| crystal | system | theory | remark | result |
|---|---|---|---|---|
| a free-standing (010) film of 12 cation layers cut from polar orthorhombic (Pca21) ZrO2 | polar axis c, bare | r2SCAN+rVV10 | not checked against measurements; the k-mesh can miss a band edge | ionization energy averaged over both surfaces 7.38 eV; mean electron affinity of the two faces 3.26 eV; computed band gap (counting any surface states) 4.1 eV |
| CH3OH···Si(OH)(OSiH3)3 product complex formed from H2O and Si(OCH3)(OSiH3)3 in the gas phase | singlet; second reactant: a molecular model of a methoxy group; surface modeled: silica | ωB97X-D3(BJ) | - | relative entropy at 298 K and 1 bar (vs. separated reactants) -158.4 J/(mol K); Hirshfeld fragment charge (first reactant) 0.05 e |
| antiperovskite Y3InC | after r2SCAN structural relaxation | r2SCAN + SOC + Boltzmann transport with a constant mean free path | not checked against measurements; its Fermi surface is small, so slight doping could change this greatly | three-axis average of the transverse orbital MR at a field-mean free path product of 100 T nm 6.4 %; three-axis average of the transverse orbital MR at a field-mean free path product of 1000 T nm 230 %; longitudinal orbital MR ratio [ρ(B) − ρ(0)]/ρ(0) at Bℓ = 100 T nm, three-axis mean 1.8 %; longitudinal orbital MR ratio [ρ(B) − ρ(0)]/ρ(0) at Bℓ = 1000 T nm, three-axis mean 13 % |
| SiF2N(CH3)2 adsorbed on Ni-terminated δ-Ni2Si(100) (axes b < a < c) | - | rev-vdW-DF2 | - | closest N(ads)–Ni(surf) contact 2.02 Å; closest Si(ads)–Ni(surf) contact 2.21 Å; intra-adsorbate C–N bond length 1.48 Å; intra-adsorbate N–Si bond length 1.82 Å; intra-adsorbate Si–F bond length 1.62 Å |
| NH2NH* → NH2N* + H* on Cu(111) | - | RPBE//rev-vdW-DF2 | not checked against measurements | energy change of the surface reaction, each species adsorbed on its own 0.52 eV |
| splitting of adsorbed SiHCl2 into adsorbed SiCl2 and one hydrogen adatom on the silicon-terminated (10-11) plane of hexagonal MoSi2 | - | RPBE//rev-vdW-DF2 | not checked against measurements | energy change of the surface reaction, each species adsorbed on its own -0.71 eV |
| entrance-channel complex of the gas-phase ReF6 + SiH3 → ReF5 + SiH3F abstraction | S = 1 | PW6B95-D3(BJ)//ωB97X-D3(BJ) | not checked against measurements; strong spin-orbit coupling is left out | enthalpy change from the free reactants at 298 K -11.1 kJ/mol |
| α-quartz SiO2 | point defect Ag_Si | DFT-r2SCAN | - | nearest-neighbour Ag–O distance, charge state +2 2.00 Å; displacement of Ag from the lattice site in charge state +2 1.92 Å; nearest-neighbour Ag–O distance, charge state 0 1.92 Å; displacement of Ag from the lattice site in charge state 0 0.56 Å; nearest-neighbour Ag–O distance, charge state -1 1.92 Å; displacement of Ag from the lattice site in charge state -1 0.67 Å |
| the reaction CHCH(O)CHCHC* → CCHCHCHO* + CH* on W(110) | - | rev-vdW-DF2 | not checked against measurements | energy change of the surface reaction, each species adsorbed on its own -0.99 eV |
| the gas-phase dissociative ionization e⁻ + InCl(OMe) → In(OMe)⁺ + Cl + 2 e⁻ | - | r2SCAN-D4//ωB97X-D3(BJ) | not checked against measurements | thermochemical threshold at 0 K 10.47 eV |
| 5-atom Mn cluster on TiN(111) terminated by a complete NH layer at the positions of the next N layer | energetically best arrangement flat on the substrate | r2SCAN+rVV10 | an idealized termination | r_min(Mn-Mn) within the cluster 2.90 Å; shortest bond length to surface N 2.11 Å; net Bader charge of the cluster 3.74 e; m_s of the cluster (Hirshfeld, net) 5.1 μ_B; binding energy of the cluster to the surface, relative to the free cluster in the same frozen geometry (positive if bound) 8.79 eV |
| a-InGaO (In:Ga = 3:1) | O atom (bonded to 3 In; 1.91 Å from the defect) at an O vacancy holding two H (charge +2; as one H on metal and a hydroxyl; the missing O was bonded to 3 In; nearest metals In at 1.8 Å, In at 2.2 Å, In at 2.3 Å, In at 3.7 Å and In at 3.7 Å) | LAK on r2SCAN geometries | such values missed their lab check; a learned potential made the glass | ¹⁷O C_Q 4.55 MHz |
| reaction Mo(N(CH3)2)4* → Mo(CH3NCH2)(N(CH3)2)3* + H* on Mo(110) precovered with 1.7 N(CH3)2 per nm² | 1.75 nm² surface supercell | harmonic transition-state theory on optB88-vdW//rev-vdW-DF2 | the same calculation in rev-vdW-DF2 missed its lab check on clean surfaces' barriers; may be too fast, as any rise to the separated fragments isn't counted | log10 of the forward rate constant in s⁻¹ at 200 °C 9.0; log10 of the forward rate constant in s⁻¹ at 300 °C 9.6; log10 of the forward rate constant in s⁻¹ at 400 °C 10.0; log10(reaction probability per collision from the gas) at 300 °C, site blocking by the layer ignored 0.0 |
| Cu substituting for Al at the Σ9 (221)[1-10] symmetric tilt grain boundary in CsCl-type RuAl | most stable site, one solute atom per 0.80 nm² | DFT-r2SCAN | - | nearest Ru neighbor distance of the Cu solute 2.53 Å; nearest Al neighbor distance of the Cu solute 2.62 Å; Bader charge of the Cu solute -0.03 e; Hirshfeld-projected local moment on the Cu impurity atom 0.00 μ_B; atomic volume of the Cu solute (Voronoi) 14.0 Å³ |
| amorphous indium gallium zinc oxide with an atomic ratio of In:Ga:Zn = 2:1:2 | O atom (bonded to 3 In; 3.69 Å from the defect) at interstitial H (charge -1; as a hydroxyl; nearest metals Zn at 2.5 Å, In at 2.6 Å, Ga at 2.6 Å, Zn at 2.6 Å and Zn at 2.7 Å) | DFT-r2SCAN | such values missed their lab check; a learned potential made the glass; it may ionize in a larger cell; metals trap two of the electrons, and in HSE06 such forms are almost never as stable as charge +1 | ¹⁷O C_Q 6.25 MHz; EFG asymmetry parameter η 0.06 |
| β-Si3N4(0001) with 6.0 NH2 and 6.0 NH per nm² | etch step (*N)2(*NH)GeF + HF(g) + H2O(g) → (*N)2GeF2···*NH2 + H2O(g) (HF adding across the Ge-N back bond (to *NH), with H2O as the proton's relay; Ge in place of the reacting Si atom), 1.50 nm² cell | HSE06-D3(BJ)//r2SCAN+rVV10 | r2SCAN+rVV10 missed its lab check on barriers | activation barrier relative to the adsorbed reactants 1.22 eV; E_TS (relative to separated reactants) 0.04 eV; transition-state energy relative to the adsorbed products 0.62 eV; max(E_later − E_earlier) over all pairs of states on the reaction pathway, desorption included 1.22 eV |